Simulation summary

Q: What does PET-OMAD-S (machine-learned potential) give for Mg₃Zn₄Si₂ (P6̄2m, no. 189)?
A: The formation energy is -0.1 eV per atom.

Task: estimate the r2SCAN result for Sr₄Sn₃Si (Pmm2, no. 25) (+3% uniaxial strain along [001], other dimensions held).
Answer: density of states within about 0.2 eV of the Fermi level 0.368 states/eV per atom, energy relative to the unstrained cell 6.082 meV/atom and uniaxial stress, positive in tension 1.879 GPa

Task: estimate the PBE0 result for K₂Cu₂STe (Amm2, no. 38) (on the lattice of Rb2Cu2STe).
Answer: calculated band gap 3.1 eV

Task: estimate the LDA result for CTe₂ (Pbcn, no. 60) (remark: doubtful: it includes the strain energy of another functional's geometry).
Answer: energy relative to the Pa-3 structure -12.08 meV/atom